First-principles data

compound & symmetry & functional & degree of elongation of the equilibrium particle shape & flatness of the crystal's equilibrium form & surface area fraction of the dominant form on the equilibrium crystal shape [%] & weighted surface energy of the Wulff shape [J/m2] & E_form (5 nm NP) [eV/atom] & sphericity Ψ of the equilibrium particle shape \\
\hline
monoclinic Zr₂CoAs & P2₁/m & DFT-r2SCAN & 1.03 & 1.024 & 29 & 1.57 & -0.595 & 0.92 \\